First-principles data

triclinic ordered Ta$_{0.5}$Nb$_{0.5}$W$_2$ (P$\bar{1}$, #2) by DFT-HSE06 -> V/N 16.4 A^3/atom
TaNbW2 (Fm-3m), (110) surface, 11.3 Å film by DFT-r2SCAN -> WF 4.76 eV
rhombohedral Ga$_2$NiBa (R$\bar{3}$m, #166), (10$\bar{1}$0) surface, film 3.6 angstroms in thickness by DFT-HSE06 -> computed energy gap 0.00 eV
tetragonal CrNb$_2$ (I4/mmm, #139), neutral B$_{\mathrm{i}}$ defect, supercell size: 27 atoms by DFT-r2SCAN -> largest atomic shift in the host crystal 0.342 Å
trigonal La$_3$Sb$_2$S (P$\bar{3}$m1, #164) by PET-OMat-S (machine-learned potential) -> elastic stiffness constant C$_{44}$ 47.17 GPa, Poisson's ratio ν$_H$ in the Hill approximation 0.274, v$_L$ (polycrystal) 4.053 km s⁻¹, polycrystalline transverse sound velocity 2.261 km s⁻¹, Debye temperature (elastic) 236.9 K
rock-salt SnSe (Fm-3m), Mo substituting for Sn, 1 in 16 by DFT-HSE06 (remark: doubtful: the moment doesn't fit the electron count, so bands are partly filled on this k-mesh) -> computed gap between the highest occupied and lowest unoccupied levels 0.000 eV, total spin magnetic moment of the cell 3 Bohr magnetons, largest local magnetic moment (spin contribution) 2.672 Bohr magnetons
tetragonal RuCrNb$_2$N$_2$ (P4mm, #99), (110) surface, film 8.5 angstroms in thickness by MACE-MPA-0 (machine-learned potential) -> surface energy γ 1.66 J/m^2
TaIrSi (F-43m), As substituting for Si, 1 in 16 by DFT (LDA) (remark: doubtful) -> total spin magnetic moment of the cell 0.002 Bohr magnetons, largest local magnetic moment (spin contribution) 0.000 Bohr magnetons